First-principles data

Al4B4N4SbAs3 (#187)
functional: PET-MAD-S 1.6+D3(BJ) (machine-learned potential)
remark: doubtful: the cell and its end members may not have kept one structure
alloy formation enthalpy from the P-6m2 parent compounds AlBNAs and AlBNSb: -1.112 meV/atom